Computed values

Within r²SCAN, calcium indium sulfide (CaIn2S4) (space group Cmcm) is found to have a hole effective mass along a of 1.3 m_0, a hole mass along the b-axis of 1.5 m_0 and an effective hole mass along the crystallographic c axis of 1.7 m_0. Within r²SCAN, SnSi2O6 (space group C2/c) is found to have a hole mass 3° off the c-axis of 1.9 m_0, a hole mass along the b-axis of 17 m_0 and a hole effective mass at 3 degrees from the direction perpendicular to the bc plane of 32 m_0. Within r²SCAN+U, sarcopside Fe3(PO4)2 (space group P21/c) is found to have an effective hole mass along the crystallographic c axis of 32 m_0. barium zinc manganese fluoride (BaZnMnF7) (space group P21/c) was studied in r²SCAN+U, where its hole mass along the b-axis equals 4.2 m_0 and its hole effective mass along a equals 4.5 m_0. barium strontium oxide (Ba5SrO6) (space group C2/m) was studied in r²SCAN, where its hole mass 35° off the c-axis equals 0.49 m_0, its hole effective mass at 35 degrees from the direction perpendicular to the bc plane equals 3.6 m_0 and its hole mass along the b-axis equals 4.0 m_0. Within r²SCAN, calcium gallium arsenide (Ca3Ga2As4) (space group C2/c) is found to have a hole effective mass at 18° from the normal to the ab plane of 0.16 m_0, a hole mass along the b-axis of 0.49 m_0 and a hole effective mass at 18° from the a axis of 0.52 m_0. tin iridium sulfide (SnIrS) (space group P21/c) was studied in r²SCAN, where its hole effective mass along a* equals 0.20 m_0, its hole mass along the b-axis equals 0.58 m_0 and its effective hole mass along the crystallographic c axis equals 1.1 m_0. Within r²SCAN+rVV10, C11H11NO2 (space group P21/m) is found to have a hole mass along the b-axis of 1.8 m_0, a hole mass 3° off the c-axis of 10 m_0 and a hole effective mass at 3 degrees from the direction perpendicular to the bc plane of 29 m_0. C5H5ClN2 (space group P21/c) was studied in r²SCAN+rVV10, where its effective hole mass along the crystallographic c axis equals 1.5 m_0, its hole mass along the b-axis equals 5.8 m_0 and its hole effective mass along a equals 12 m_0. Within r²SCAN, AuInF6 (space group P41212) is found to have a m* of holes parallel to the (001) plane of 9.3 m_0 and an effective hole mass along the crystallographic c axis of 35 m_0. Within r²SCAN, radium tungsten nitride (RaWN3) (space group C2/m) is found to have a hole effective mass along a* of 1.7 m_0, a hole mass along the b-axis of 2.4 m_0 and an effective hole mass along the crystallographic c axis of 4.0 m_0. Within r²SCAN+rVV10, silver zinc indium selenide (AgZnInSe3) (space group Cm) is found to have a hole mass along the b-axis of 0.26 m_0, an effective hole mass along the crystallographic c axis of 1.7 m_0 and a hole effective mass along a* of 22 m_0. sodium chromium bromide (Na2CrBr4) (space group C2/m) was studied in r²SCAN+U+rVV10, where its hole mass 29° off the c-axis equals 4.3 m_0, its hole mass along the b-axis equals 7.5 m_0 and its hole eff. mass (4° from [101]) equals 20 m_0. C7H12Cl3NO4S (space group P-1) was studied in r²SCAN+rVV10, where its hole effective mass along a equals 6.8 m_0 and its m_h* (5° from b) equals 14 m_0. Within r²SCAN+rVV10, BaAg2SiSe2S2 (space group Fmm2) is found to have a hole mass along the b-axis of 0.41 m_0, a hole effective mass along a of 0.44 m_0 and an effective hole mass along the crystallographic c axis of 0.72 m_0. Within r²SCAN+rVV10, potassium barium mercury antimonide (K2BaHgSb2) (space group Pmc21) is found to have a hole effective mass along a of 0.25 m_0, an effective hole mass along the crystallographic c axis of 0.79 m_0 and a hole mass along the b-axis of 20 m_0. Within r²SCAN+U+rVV10, sodium yttrium manganese bromide (NaYMnBr6) (space group P-31c) is found to have a m* of holes parallel to the (001) plane of 7.2 m_0. Within r²SCAN+rVV10, NdOI (space group P4/nmm) is found to have a m* of holes parallel to the (001) plane of 0.76 m_0 and an effective hole mass along the crystallographic c axis of 1.6 m_0. Ca2TiVO6 (space group C2/m) was studied in r²SCAN+U, where its hole mass along the b-axis equals 3.6 m_0 and its effective hole mass along the crystallographic c axis equals 6.9 m_0. Tb7CoI12 (space group R-3) was studied in r²SCAN+rVV10, where its m* of holes parallel to the (001) plane equals 2.6 m_0 and its effective hole mass along the crystallographic c axis equals 2.4 m_0. mercury beryllium telluride (Hg3BeTe4) (space group I-42m) was studied in r²SCAN+rVV10, where its m* of holes parallel to the (001) plane equals 0.43 m_0 and its effective hole mass along the crystallographic c axis equals 0.42 m_0. CsTiI3 (space group C2/c) was studied in r²SCAN+U+rVV10, where its hole mass 2° off the c-axis equals 2.4 m_0, its hole effective mass at 2 degrees from the direction perpendicular to the bc plane equals 7.8 m_0 and its hole mass along the b-axis equals 34 m_0. Within r²SCAN+rVV10, C13H18BF4NO2 (space group P21) is found to have a hole mass along the b-axis of 5.5 m_0 and a hole effective mass along a of 9.3 m_0. Within r²SCAN+rVV10, Ba2BS6 (space group P21/c) is found to have a hole mass 5° off the c-axis of 3.6 m_0, a hole mass along the b-axis of 7.3 m_0 and a hole effective mass at 5 degrees from the direction perpendicular to the bc plane of 8.5 m_0.